Relaxed structures from a DFT study of these cases:
- a 2-atom Zn cluster on monolayer MoSe2
- a single Zn adatom on monolayer MoSe2
- a 3-atom Zn cluster on monolayer MoSe2
- a 4-atom Zn cluster on monolayer MoSe2
- a 5-atom Zn cluster on monolayer MoSe2
- a 6-atom Zn cluster on monolayer MoSe2

They can include metastable forms and reference structures, such as a clean host or a free molecule. Learned potentials proposed many of the starting structures, and made any amorphous part.

A slab (Mo16Se32Zn3), relaxed in PBEsol:
51
Lattice="13.0708 0 0 6.5354 11.3196 0 0 0 21.5617" pbc="T T F"
Se 4.902 0.941 1.947
Se 3.265 3.775 1.947
Se 6.538 3.775 1.948
Se 9.806 3.768 1.949
Se 13.068 3.769 1.949
Se 8.167 6.608 1.949
Se 14.707 6.608 1.949
Se 9.798 9.433 1.949
Se 13.076 9.433 1.949
Se 1.631 0.942 1.952
Se 8.172 0.942 1.952
Se 11.437 0.946 1.964
Se 4.901 6.607 1.952
Se 11.437 6.603 1.964
Se 6.538 9.432 1.964
Se 16.336 9.431 1.964
Mo 0.003 0.002 3.623
Mo 3.267 0 3.611
Mo 6.536 0 3.611
Mo 9.8 0.002 3.623
Mo 1.633 2.829 3.611
Mo 4.901 2.83 3.607
Mo 8.17 2.829 3.611
Mo 11.437 2.838 3.626
Mo 3.268 5.661 3.612
Mo 6.535 5.661 3.611
Mo 9.786 5.65 3.612
Mo 13.087 5.65 3.613
Mo 4.902 8.487 3.623
Mo 8.176 8.486 3.626
Mo 11.437 8.509 3.613
Mo 14.698 8.486 3.626
Se 1.639 0.946 5.28
Se 4.902 0.948 5.273
Se 8.164 0.946 5.28
Se 11.437 0.945 5.286
Se 3.271 3.771 5.273
Se 6.532 3.771 5.273
Se 9.799 3.777 5.289
Se 13.075 3.777 5.289
Se 4.902 6.597 5.28
Se 8.171 6.597 5.288
Se 11.437 6.603 5.26
Se 14.703 6.597 5.289
Se 6.537 9.432 5.286
Se 9.809 9.435 5.289
Se 13.065 9.435 5.289
Se 16.337 9.432 5.286
Zn 11.444 5.089 7.76
Zn 10.125 7.36 7.758
Zn 12.75 7.366 7.759

A slab (Mo16Se32Zn3), relaxed in rev-vdW-DF2:
51
Lattice="13.2148 0 0 6.6074 11.4444 0 0 0 21.7994" pbc="T T F"
Se 1.648 0.951 1.981
Se 4.956 0.952 1.978
Se 8.264 0.951 1.981
Se 11.563 0.955 1.993
Se 3.302 3.816 1.978
Se 6.609 3.816 1.978
Se 9.914 3.813 1.982
Se 13.212 3.813 1.982
Se 4.955 6.681 1.981
Se 8.259 6.68 1.982
Se 11.563 6.676 1.996
Se 14.867 6.679 1.982
Se 6.609 9.536 1.994
Se 9.908 9.535 1.982
Se 13.218 9.535 1.982
Se 16.517 9.536 1.994
Mo 4.956 2.861 3.648
Mo 0.002 0.001 3.663
Mo 3.302 0.002 3.651
Mo 6.609 0.002 3.651
Mo 9.909 0.001 3.663
Mo 1.652 2.859 3.651
Mo 8.259 2.859 3.651
Mo 11.563 2.867 3.663
Mo 3.306 5.723 3.651
Mo 6.605 5.723 3.651
Mo 9.899 5.715 3.656
Mo 13.226 5.715 3.657
Mo 4.956 8.581 3.663
Mo 8.264 8.58 3.664
Mo 11.563 8.597 3.657
Mo 14.862 8.581 3.663
Se 1.656 0.956 5.331
Se 4.956 0.957 5.323
Se 8.255 0.956 5.331
Se 11.563 0.956 5.336
Se 3.307 3.813 5.323
Se 6.605 3.813 5.323
Se 9.903 3.815 5.332
Se 13.223 3.815 5.332
Se 4.955 6.671 5.331
Se 8.255 6.669 5.332
Se 11.563 6.676 5.327
Se 14.87 6.669 5.332
Se 6.609 9.536 5.336
Se 9.915 9.544 5.332
Se 13.211 9.544 5.332
Se 16.517 9.536 5.336
Zn 11.567 5.086 8.074
Zn 10.186 7.466 8.076
Zn 12.936 7.472 8.079

A slab (Mo16Se32Zn3), relaxed in PBEsol:
51
Lattice="13.0708 0 0 6.5354 11.3196 0 0 0 21.5617" pbc="T T F"
Se 1.63 0.941 1.941
Se 4.905 0.941 1.94
Se 3.269 3.774 1.94
Se 6.539 3.771 1.941
Se 13.066 3.77 1.939
Se 4.901 6.607 1.942
Se 14.705 6.608 1.939
Se 8.169 0.943 1.955
Se 11.436 0.942 1.955
Se 9.802 3.783 1.963
Se 8.176 6.609 1.963
Se 11.428 6.608 1.967
Se 6.545 9.427 1.966
Se 9.802 9.424 1.963
Se 13.062 9.428 1.965
Se 16.338 9.433 1.956
Mo 0.004 0.002 3.617
Mo 3.269 0.011 3.597
Mo 6.532 0.003 3.618
Mo 9.803 0 3.62
Mo 4.903 2.829 3.603
Mo 8.166 2.831 3.618
Mo 11.44 2.833 3.617
Mo 14.703 2.83 3.602
Mo 6.527 5.655 3.596
Mo 9.799 5.663 3.64
Mo 13.085 5.653 3.597
Mo 16.337 5.662 3.603
Mo 4.901 8.485 3.619
Mo 8.176 8.486 3.644
Mo 11.432 8.492 3.641
Mo 14.705 8.485 3.618
Se 8.167 0.945 5.281
Se 11.44 0.945 5.28
Se 1.639 0.952 5.272
Se 4.897 0.952 5.275
Se 3.267 3.773 5.262
Se 6.526 3.773 5.273
Se 9.803 3.763 5.289
Se 13.081 3.773 5.272
Se 4.896 6.594 5.274
Se 8.158 6.597 5.308
Se 11.45 6.596 5.297
Se 14.709 6.594 5.276
Se 6.527 9.438 5.29
Se 9.803 9.445 5.309
Se 13.08 9.439 5.289
Se 16.338 9.43 5.281
Zn 9.842 7.528 7.319
Zn 10.64 7.074 9.676
Zn 10.7 6.659 12.318

A slab (Mo16Se32Zn3), relaxed in rev-vdW-DF2:
51
Lattice="13.2148 0 0 6.6074 11.4444 0 0 0 21.7994" pbc="T T F"
Se 1.648 0.953 1.981
Se 4.956 0.953 1.978
Se 8.262 0.951 1.981
Se 11.563 0.956 1.993
Se 3.303 3.816 1.978
Se 6.608 3.814 1.977
Se 9.914 3.815 1.983
Se 13.213 3.814 1.983
Se 4.955 6.68 1.981
Se 8.262 6.68 1.984
Se 11.562 6.672 1.992
Se 14.867 6.679 1.983
Se 6.611 9.535 1.993
Se 9.905 9.536 1.982
Se 13.219 9.536 1.983
Se 16.516 9.536 1.993
Mo 3.303 0.002 3.65
Mo 4.956 2.861 3.649
Mo 6.606 5.722 3.649
Mo 0.002 0.001 3.661
Mo 6.608 0.001 3.652
Mo 9.909 0.001 3.662
Mo 1.653 2.86 3.651
Mo 8.258 2.859 3.65
Mo 11.563 2.866 3.664
Mo 3.306 5.722 3.651
Mo 9.902 5.716 3.66
Mo 13.225 5.717 3.657
Mo 4.956 8.581 3.662
Mo 8.264 8.581 3.667
Mo 11.562 8.593 3.654
Mo 14.862 8.581 3.665
Se 1.656 0.956 5.329
Se 4.955 0.957 5.323
Se 8.255 0.956 5.329
Se 11.563 0.955 5.335
Se 3.307 3.813 5.323
Se 6.605 3.815 5.322
Se 9.903 3.813 5.333
Se 13.222 3.816 5.333
Se 4.957 6.671 5.328
Se 8.254 6.668 5.334
Se 11.563 6.678 5.326
Se 14.871 6.67 5.332
Se 6.607 9.537 5.336
Se 9.917 9.544 5.33
Se 13.208 9.542 5.332
Se 16.518 9.537 5.335
Zn 11.443 5.066 8.072
Zn 12.998 7.393 8.076
Zn 10.26 7.58 8.075

A slab (Mo16Se32Zn4), relaxed in r2SCAN+rVV10:
52
Lattice="13.2152 0 0 6.6076 11.4447 0 0 0 21.8" pbc="T T F"
Se 1.662 0.958 1.997
Se 4.955 0.955 2.011
Se 8.262 0.953 2.007
Se 11.55 0.959 1.986
Se 3.308 3.812 2.002
Se 6.604 3.817 2.014
Se 9.91 3.817 2.002
Se 13.218 3.814 1.997
Se 4.957 6.672 1.998
Se 8.259 6.668 1.999
Se 11.561 6.679 1.999
Se 14.87 6.676 1.996
Se 6.605 9.528 1.997
Se 9.918 9.543 1.998
Se 13.216 9.538 2
Se 16.518 9.539 1.995
Mo 13.204 0.01 3.631
Mo 8.272 8.578 3.648
Mo 1.654 2.867 3.656
Mo 4.951 2.862 3.669
Mo 8.261 2.861 3.662
Mo 11.561 2.86 3.652
Mo 3.304 5.721 3.654
Mo 6.605 5.73 3.666
Mo 9.912 5.72 3.657
Mo 13.216 5.723 3.651
Mo 11.564 8.584 3.657
Mo 14.868 8.582 3.653
Mo 18.158 8.575 3.653
Mo 9.91 11.441 3.668
Mo 13.219 11.441 3.658
Mo 16.525 11.442 3.661
Se 1.63 0.953 5.306
Se 4.959 0.951 5.32
Se 8.263 0.952 5.319
Se 11.572 0.952 5.312
Se 3.3 3.818 5.323
Se 6.61 3.818 5.323
Se 9.914 3.814 5.316
Se 13.213 3.82 5.309
Se 4.952 6.68 5.322
Se 8.262 6.684 5.319
Se 11.569 6.674 5.312
Se 14.866 6.675 5.311
Se 6.613 9.547 5.296
Se 9.907 9.529 5.323
Se 13.22 9.532 5.315
Se 16.522 9.534 5.319
Zn 8.042 10.427 7.838
Zn 6.843 8.099 7.897
Zn 18.633 10.298 7.905
Zn 3.267 0.809 8.041

A slab (Mo16Se32Zn4), relaxed in r2SCAN+rVV10:
52
Lattice="13.2152 0 0 6.6076 11.4447 0 0 0 21.8" pbc="T T F"
Se 1.649 0.954 2.002
Se 4.95 0.953 1.99
Se 8.259 0.954 1.989
Se 11.566 0.958 1.996
Se 3.3 3.82 2.004
Se 6.604 3.816 1.988
Se 9.918 3.819 1.986
Se 13.216 3.817 2.005
Se 4.956 6.678 2.007
Se 8.262 6.678 2.002
Se 11.568 6.678 2.002
Se 14.872 6.679 2.009
Se 6.606 9.534 2.006
Se 9.91 9.534 2.001
Se 13.22 9.532 1.997
Se 16.521 9.532 2
Mo 4.952 2.855 3.65
Mo 8.266 2.873 3.635
Mo 13.204 11.44 3.645
Mo 16.527 11.439 3.648
Mo 1.649 2.859 3.661
Mo 11.556 2.861 3.656
Mo 3.305 5.721 3.666
Mo 6.609 5.722 3.655
Mo 9.912 5.718 3.651
Mo 13.216 5.724 3.663
Mo 4.956 8.583 3.667
Mo 8.257 8.583 3.662
Mo 11.564 8.586 3.66
Mo 14.868 8.59 3.663
Mo 9.91 11.442 3.655
Mo 19.819 11.442 3.658
Se 4.96 0.948 5.31
Se 1.651 0.951 5.314
Se 8.258 0.967 5.302
Se 11.555 0.953 5.315
Se 3.304 3.808 5.319
Se 6.613 3.798 5.305
Se 9.902 3.811 5.319
Se 13.21 3.813 5.316
Se 4.966 6.67 5.322
Se 8.261 6.67 5.317
Se 11.561 6.677 5.312
Se 14.869 6.681 5.322
Se 6.612 9.54 5.322
Se 9.912 9.537 5.319
Se 16.522 9.549 5.321
Se 13.214 9.554 5.321
Zn 8.071 2.721 7.814
Zn 6.943 0.34 7.947
Zn 9.565 0.535 8.006
Zn 7.388 5.245 8.106

A slab (Mo16Se32Zn4), relaxed in r2SCAN+rVV10:
52
Lattice="13.2152 0 0 6.6076 11.4447 0 0 0 21.8" pbc="T T F"
Se 1.648 0.956 1.998
Se 4.956 0.954 1.987
Se 8.263 0.956 1.998
Se 11.563 0.956 2.002
Se 3.3 3.817 1.998
Se 6.611 3.817 1.998
Se 9.912 3.815 2.008
Se 13.215 3.815 2.008
Se 4.955 6.676 2
Se 8.261 6.675 2.002
Se 11.564 6.676 2.009
Se 14.866 6.675 2.002
Se 6.607 9.537 2
Se 9.912 9.533 1.998
Se 13.216 9.533 1.998
Se 16.52 9.537 2
Mo 4.955 2.867 3.647
Mo 9.906 11.442 3.646
Mo 13.221 11.441 3.647
Mo 9.912 -0.001 3.655
Mo 1.655 2.859 3.662
Mo 8.256 2.859 3.661
Mo 11.563 2.859 3.663
Mo 6.607 5.724 3.656
Mo 9.909 5.723 3.663
Mo 13.217 5.723 3.663
Mo 16.518 5.724 3.656
Mo 4.956 8.583 3.656
Mo 8.258 8.583 3.656
Mo 11.563 8.587 3.662
Mo 14.868 8.582 3.656
Mo 6.606 11.443 3.655
Se 11.563 0.95 5.316
Se 1.654 0.951 5.318
Se 4.955 0.954 5.273
Se 8.258 0.951 5.318
Se 3.307 3.815 5.319
Se 6.604 3.815 5.318
Se 9.909 3.814 5.319
Se 13.217 3.814 5.319
Se 4.956 6.678 5.313
Se 8.256 6.678 5.316
Se 11.563 6.678 5.319
Se 14.87 6.678 5.318
Se 6.606 9.537 5.313
Se 9.91 9.541 5.318
Se 13.217 9.54 5.319
Se 16.521 9.536 5.313
Zn 3.683 1.709 8.181
Zn 6.265 1.69 8.193
Zn 11.561 10.911 8.177
Zn 4.965 0.95 10.365

A slab (Mo16Se32Zn4), relaxed in r2SCAN+rVV10:
52
Lattice="13.2152 0 0 6.6076 11.4447 0 0 0 21.8" pbc="T T F"
Se 1.653 0.954 2.007
Se 4.952 0.957 1.998
Se 8.263 0.956 1.998
Se 11.563 0.953 2.007
Se 3.303 3.815 2.002
Se 6.608 3.815 2.001
Se 9.912 3.814 2.002
Se 13.216 3.816 2.007
Se 4.956 6.676 2.001
Se 8.259 6.676 2.001
Se 11.563 6.672 1.998
Se 14.869 6.671 1.998
Se 6.607 9.538 2.002
Se 9.908 9.539 1.998
Se 13.215 9.537 1.988
Se 16.523 9.539 1.997
Mo 6.607 0.007 3.646
Mo 11.557 8.58 3.646
Mo 14.873 8.58 3.645
Mo 1.653 2.862 3.662
Mo 4.955 2.863 3.657
Mo 8.258 2.863 3.657
Mo 11.561 2.862 3.662
Mo 3.305 5.721 3.657
Mo 6.608 5.722 3.658
Mo 9.909 5.722 3.656
Mo 13.215 5.726 3.66
Mo 4.957 8.582 3.657
Mo 8.258 8.582 3.656
Mo 6.607 11.443 3.662
Mo 9.915 11.443 3.66
Mo 16.515 11.442 3.66
Se 1.654 0.953 5.318
Se 4.961 0.955 5.319
Se 8.254 0.954 5.318
Se 11.561 0.953 5.317
Se 3.306 3.816 5.318
Se 6.608 3.817 5.315
Se 9.909 3.816 5.316
Se 13.215 3.817 5.317
Se 4.957 6.675 5.315
Se 8.259 6.675 5.315
Se 11.56 6.68 5.318
Se 14.871 6.68 5.318
Se 6.608 9.535 5.316
Se 9.913 9.533 5.318
Se 13.216 9.537 5.275
Se 16.517 9.532 5.318
Zn 11.903 8.786 8.176
Zn 14.495 8.812 8.186
Zn 13.183 11.041 8.165
Zn 13.179 9.558 10.353

A slab (Mo16Se32Zn4), relaxed in r2SCAN+rVV10:
52
Lattice="13.2152 0 0 6.6076 11.4447 0 0 0 21.8" pbc="T T F"
Se 8.263 0.943 1.987
Se 11.565 0.949 1.994
Se 1.65 0.957 1.998
Se 4.954 0.955 1.995
Se 3.303 3.821 2.003
Se 6.603 3.821 1.998
Se 9.918 3.815 1.996
Se 13.22 3.82 1.996
Se 4.956 6.676 2.012
Se 8.252 6.677 2
Se 11.572 6.677 1.995
Se 14.868 6.673 2.013
Se 6.606 9.538 2.004
Se 9.909 9.535 1.998
Se 13.219 9.534 1.997
Se 16.522 9.54 2.009
Mo 8.255 2.848 3.636
Mo 11.577 2.853 3.648
Mo 9.913 5.734 3.645
Mo 13.215 11.443 3.648
Mo 3.302 -0.001 3.651
Mo 9.909 0.009 3.661
Mo 13.214 0.001 3.656
Mo 4.951 2.86 3.655
Mo 14.866 2.863 3.655
Mo 3.304 5.719 3.669
Mo 6.609 5.721 3.669
Mo 13.208 5.718 3.666
Mo 4.957 8.586 3.663
Mo 8.257 8.583 3.659
Mo 11.564 8.585 3.651
Mo 14.865 8.585 3.661
Se 4.955 0.949 5.307
Se 1.655 0.953 5.313
Se 8.253 0.961 5.314
Se 11.563 0.964 5.32
Se 3.304 3.808 5.321
Se 6.617 3.795 5.31
Se 9.904 3.816 5.298
Se 13.209 3.809 5.322
Se 4.958 6.678 5.323
Se 8.273 6.673 5.323
Se 11.554 6.678 5.316
Se 14.862 6.677 5.322
Se 6.612 9.543 5.319
Se 9.912 9.541 5.31
Se 13.212 9.541 5.312
Se 16.517 9.544 5.319
Zn 9.895 2.375 7.885
Zn 8.555 4.615 7.856
Zn 11.149 4.651 7.859
Zn 6.14 5.547 7.974

A slab (Mo16Se32Zn4), relaxed in r2SCAN+rVV10:
52
Lattice="13.2152 0 0 6.6076 11.4447 0 0 0 21.8" pbc="T T F"
Se 1.658 0.955 1.997
Se 4.955 0.955 2.011
Se 8.26 0.953 2.005
Se 11.552 0.957 1.985
Se 3.309 3.812 2.002
Se 6.604 3.816 2.012
Se 9.906 3.815 1.997
Se 13.217 3.815 1.994
Se 4.957 6.67 1.997
Se 8.257 6.67 1.996
Se 11.563 6.678 1.996
Se 14.872 6.676 1.998
Se 6.606 9.53 1.996
Se 9.915 9.543 1.998
Se 13.215 9.539 2.001
Se 16.517 9.538 1.994
Mo 13.204 0.009 3.635
Mo 11.562 2.862 3.648
Mo 8.27 8.578 3.648
Mo 1.653 2.866 3.655
Mo 4.952 2.862 3.67
Mo 8.261 2.861 3.662
Mo 3.306 5.721 3.657
Mo 6.607 5.729 3.666
Mo 9.914 5.721 3.652
Mo 13.216 5.723 3.651
Mo 11.564 8.584 3.657
Mo 14.869 8.584 3.654
Mo 18.16 8.575 3.651
Mo 9.909 11.442 3.668
Mo 13.219 11.443 3.661
Mo 16.524 11.443 3.659
Se 1.629 0.953 5.31
Se 4.957 0.95 5.322
Se 8.265 0.952 5.32
Se 11.569 0.956 5.31
Se 3.297 3.817 5.324
Se 6.61 3.818 5.325
Se 9.916 3.816 5.313
Se 13.212 3.818 5.309
Se 4.954 6.683 5.324
Se 8.266 6.683 5.317
Se 11.567 6.674 5.312
Se 14.866 6.675 5.313
Se 6.611 9.545 5.303
Se 9.905 9.528 5.323
Se 13.218 9.532 5.317
Se 16.525 9.534 5.319
Zn 8.017 10.385 7.847
Zn 6.8 8.079 7.902
Zn 18.621 10.285 7.92
Zn 3.345 0.66 8.031

A slab (Mo16Se32Zn4), relaxed in r2SCAN+rVV10:
52
Lattice="13.2152 0 0 6.6076 11.4447 0 0 0 21.8" pbc="T T F"
Se 1.65 0.949 1.992
Se 4.955 0.954 1.991
Se 8.261 0.951 1.993
Se 11.563 0.958 2.01
Se 3.305 3.819 1.99
Se 6.608 3.819 1.992
Se 9.916 3.816 2.005
Se 13.21 3.816 2.002
Se 4.956 6.679 2.003
Se 8.265 6.673 2.007
Se 11.561 6.673 2.007
Se 14.862 6.675 2.002
Se 6.609 9.539 2.005
Se 9.91 9.536 1.995
Se 13.216 9.536 1.994
Se 16.518 9.538 2.003
Mo 3.305 0 3.649
Mo 6.606 0 3.649
Mo 1.66 2.856 3.642
Mo 4.955 2.862 3.648
Mo 8.253 2.857 3.646
Mo 0.005 0.002 3.661
Mo 9.905 0.001 3.658
Mo 11.563 2.863 3.671
Mo 3.303 5.721 3.656
Mo 6.608 5.721 3.658
Mo 9.914 5.72 3.669
Mo 13.213 5.723 3.664
Mo 8.263 8.584 3.66
Mo 11.562 8.591 3.65
Mo 14.864 8.584 3.657
Mo 18.171 8.586 3.661
Se 1.662 0.956 5.314
Se 4.956 0.955 5.305
Se 8.25 0.954 5.313
Se 11.563 0.951 5.324
Se 3.306 3.811 5.31
Se 6.604 3.811 5.31
Se 9.897 3.806 5.322
Se 13.236 3.808 5.31
Se 4.955 6.674 5.314
Se 8.256 6.676 5.321
Se 11.564 6.683 5.325
Se 14.87 6.677 5.319
Se 6.61 9.537 5.317
Se 9.914 9.544 5.313
Se 13.213 9.543 5.311
Se 16.515 9.537 5.316
Zn 11.552 5.128 7.828
Zn 11.755 2.527 7.898
Zn 13.502 4.019 9.092
Zn 11.075 3.858 10.023

A slab (Mo16Se32Zn4), relaxed in r2SCAN+rVV10:
52
Lattice="13.2152 0 0 6.6076 11.4447 0 0 0 21.8" pbc="T T F"
Se 11.562 0.948 1.991
Se 1.652 0.954 1.994
Se 4.957 0.953 1.996
Se 8.259 0.955 2.001
Se 3.303 3.818 1.997
Se 6.607 3.818 2.003
Se 9.908 3.817 1.995
Se 13.219 3.819 1.992
Se 4.959 6.674 2.008
Se 8.258 6.674 2.004
Se 11.561 6.675 2.003
Se 14.867 6.676 2.005
Se 6.604 9.536 1.996
Se 9.913 9.537 1.995
Se 13.216 9.537 2.002
Se 16.518 9.536 2.005
Mo 11.571 2.857 3.642
Mo 0 0 3.651
Mo 3.303 0.001 3.652
Mo 6.606 0.001 3.657
Mo 9.913 0.003 3.659
Mo 1.652 2.861 3.652
Mo 4.95 2.859 3.651
Mo 8.258 2.86 3.659
Mo 3.304 5.72 3.662
Mo 6.611 5.72 3.668
Mo 9.911 5.724 3.661
Mo 13.214 5.72 3.66
Mo 4.958 8.584 3.661
Mo 8.259 8.59 3.65
Mo 11.562 8.585 3.657
Mo 14.866 8.584 3.662
Se 1.651 0.954 5.309
Se 4.951 0.953 5.313
Se 8.26 0.954 5.321
Se 11.567 0.957 5.312
Se 3.3 3.81 5.314
Se 6.604 3.808 5.322
Se 9.925 3.804 5.295
Se 13.214 3.809 5.315
Se 4.955 6.676 5.322
Se 8.262 6.683 5.321
Se 11.564 6.676 5.322
Se 14.865 6.674 5.318
Se 6.61 9.542 5.313
Se 9.91 9.542 5.313
Se 13.212 9.539 5.317
Se 16.52 9.54 5.317
Zn 8.122 4.901 7.855
Zn 10.667 4.984 8.332
Zn 9.392 2.724 8.449
Zn 8.974 4.549 10.301

A slab (Mo16Se32Zn4), relaxed in PBEsol:
52
Lattice="13.0708 0 0 6.5354 11.3196 0 0 0 21.5617" pbc="T T F"
Se 1.632 0.946 1.95
Se 4.902 0.946 1.95
Se 8.172 0.933 1.94
Se 11.436 0.938 1.944
Se 13.077 3.779 1.946
Se 11.444 6.605 1.947
Se 3.269 3.778 1.956
Se 6.531 3.781 1.954
Se 9.809 3.774 1.951
Se 4.901 6.601 1.966
Se 8.159 6.603 1.955
Se 14.704 6.599 1.965
Se 6.535 9.43 1.954
Se 9.8 9.431 1.95
Se 13.073 9.43 1.952
Se 16.338 9.434 1.959
Mo 3.267 0 3.611
Mo 6.537 -0.001 3.61
Mo 9.803 0.008 3.62
Mo 13.07 0.002 3.612
Mo 1.634 2.832 3.614
Mo 4.899 2.83 3.618
Mo 8.166 2.817 3.597
Mo 11.455 2.822 3.606
Mo 3.267 5.656 3.629
Mo 6.536 5.66 3.633
Mo 9.805 5.672 3.606
Mo 13.063 5.655 3.625
Mo 8.169 8.49 3.618
Mo 11.437 8.491 3.613
Mo 14.703 8.491 3.621
Mo 17.973 8.495 3.621
Se 1.635 0.943 5.276
Se 4.9 0.938 5.275
Se 8.167 0.95 5.282
Se 11.436 0.951 5.285
Se 3.267 3.765 5.289
Se 6.548 3.754 5.286
Se 9.798 3.772 5.26
Se 13.064 3.768 5.29
Se 4.899 6.607 5.288
Se 8.183 6.601 5.294
Se 11.426 6.602 5.287
Se 14.698 6.604 5.289
Se 6.539 9.44 5.283
Se 9.805 9.438 5.278
Se 13.068 9.436 5.279
Se 16.336 9.439 5.285
Zn 9.819 2.315 7.784
Zn 8.497 4.552 7.768
Zn 11.087 4.572 7.759
Zn 6.136 5.569 7.831

A slab (Mo16Se32Zn4), relaxed in rev-vdW-DF2:
52
Lattice="13.2148 0 0 6.6074 11.4444 0 0 0 21.7994" pbc="T T F"
Se 8.261 0.949 1.978
Se 1.651 0.956 1.979
Se 4.955 0.955 1.98
Se 11.562 0.951 1.979
Se 3.305 3.819 1.984
Se 6.607 3.819 1.986
Se 9.915 3.816 1.987
Se 13.218 3.819 1.981
Se 4.955 6.675 1.991
Se 8.256 6.674 1.987
Se 11.566 6.675 1.984
Se 14.865 6.674 1.993
Se 6.607 9.535 1.982
Se 9.909 9.535 1.981
Se 13.217 9.534 1.982
Se 16.517 9.539 1.989
Mo 8.258 2.853 3.649
Mo 0 -0.001 3.651
Mo 3.303 0 3.651
Mo 9.911 0.005 3.66
Mo 1.654 2.863 3.653
Mo 4.953 2.861 3.654
Mo 11.575 2.855 3.652
Mo 3.303 5.721 3.663
Mo 6.609 5.722 3.667
Mo 9.911 5.729 3.657
Mo 13.21 5.719 3.664
Mo 8.259 8.584 3.656
Mo 11.563 8.586 3.653
Mo 14.865 8.584 3.661
Mo 18.17 8.587 3.658
Mo 13.214 11.443 3.65
Se 1.653 0.953 5.326
Se 4.953 0.951 5.325
Se 8.253 0.955 5.329
Se 11.567 0.956 5.33
Se 3.304 3.81 5.334
Se 6.613 3.803 5.331
Se 9.91 3.813 5.325
Se 13.215 3.809 5.333
Se 4.954 6.68 5.33
Se 8.265 6.677 5.339
Se 11.557 6.681 5.332
Se 14.864 6.676 5.338
Se 6.61 9.541 5.33
Se 9.911 9.541 5.327
Se 13.212 9.539 5.329
Se 16.518 9.54 5.335
Zn 8.501 4.619 7.949
Zn 9.86 2.258 8.1
Zn 11.229 4.667 8.097
Zn 5.919 5.489 8.306

A slab (Mo16Se32Zn4), relaxed in PBEsol:
52
Lattice="13.0708 0 0 6.5354 11.3196 0 0 0 21.5617" pbc="T T F"
Se 1.63 0.941 1.946
Se 4.901 0.944 1.941
Se 8.172 0.943 1.946
Se 3.267 3.777 1.944
Se 6.537 3.777 1.945
Se 9.8 9.432 1.945
Se 13.072 9.431 1.944
Se 11.437 0.952 1.966
Se 9.812 3.775 1.965
Se 13.061 3.774 1.963
Se 4.902 6.605 1.954
Se 8.178 6.598 1.961
Se 11.435 6.598 1.962
Se 14.697 6.599 1.957
Se 6.536 9.435 1.956
Se 16.338 9.434 1.955
Mo 0.006 0.001 3.62
Mo 3.268 0.001 3.606
Mo 6.534 0 3.605
Mo 9.796 0 3.618
Mo 1.64 2.826 3.606
Mo 4.901 2.83 3.605
Mo 8.164 2.826 3.607
Mo 11.437 2.831 3.64
Mo 3.267 5.658 3.615
Mo 6.536 5.658 3.616
Mo 9.807 5.658 3.634
Mo 13.068 5.66 3.629
Mo 4.901 8.491 3.618
Mo 8.173 8.49 3.617
Mo 11.436 8.499 3.606
Mo 14.701 8.49 3.615
Se 1.646 0.944 5.279
Se 4.902 0.944 5.268
Se 8.157 0.942 5.278
Se 11.435 0.935 5.294
Se 3.272 3.77 5.274
Se 6.53 3.769 5.275
Se 9.787 3.764 5.298
Se 13.091 3.767 5.291
Se 4.901 6.602 5.278
Se 8.164 6.606 5.286
Se 11.438 6.617 5.292
Se 14.71 6.606 5.285
Se 6.538 9.431 5.281
Se 9.805 9.441 5.275
Se 13.069 9.441 5.274
Se 16.334 9.431 5.28
Zn 11.528 2.528 7.775
Zn 11.43 5.13 7.779
Zn 13.327 3.914 9.038
Zn 10.882 3.82 9.937

A slab (Mo16Se32Zn4), relaxed in rev-vdW-DF2:
52
Lattice="13.2148 0 0 6.6074 11.4444 0 0 0 21.7994" pbc="T T F"
Se 1.651 0.952 1.981
Se 4.955 0.955 1.981
Se 8.259 0.954 1.98
Se 11.564 0.954 1.985
Se 3.306 3.817 1.981
Se 6.607 3.817 1.983
Se 9.914 3.817 1.986
Se 13.212 3.815 1.987
Se 4.955 6.675 1.99
Se 8.262 6.674 1.991
Se 11.561 6.675 1.984
Se 14.867 6.675 1.985
Se 6.608 9.537 1.989
Se 9.908 9.538 1.982
Se 13.216 9.537 1.98
Se 16.519 9.534 1.984
Mo 11.562 8.588 3.65
Mo 0.002 0.002 3.66
Mo 3.303 0.001 3.654
Mo 6.607 0.001 3.652
Mo 1.658 2.858 3.651
Mo 4.956 2.861 3.654
Mo 8.258 2.86 3.652
Mo 11.559 2.858 3.661
Mo 3.302 5.72 3.66
Mo 6.608 5.721 3.661
Mo 9.915 5.721 3.664
Mo 13.213 5.728 3.658
Mo 4.955 8.584 3.661
Mo 8.261 8.584 3.66
Mo 14.865 8.583 3.656
Mo 16.515 11.443 3.653
Se 11.559 0.949 5.331
Se 1.656 0.955 5.332
Se 4.956 0.953 5.325
Se 8.256 0.953 5.327
Se 3.305 3.812 5.331
Se 6.608 3.811 5.329
Se 9.906 3.809 5.337
Se 13.223 3.812 5.314
Se 4.955 6.675 5.332
Se 8.26 6.676 5.335
Se 11.565 6.684 5.331
Se 14.866 6.678 5.335
Se 6.608 9.537 5.333
Se 9.914 9.54 5.329
Se 13.213 9.54 5.326
Se 16.515 9.537 5.33
Zn 11.805 5.056 8.158
Zn 12.277 2.401 8.267
Zn 14.335 4.16 8.554
Zn 12.423 3.91 10.601
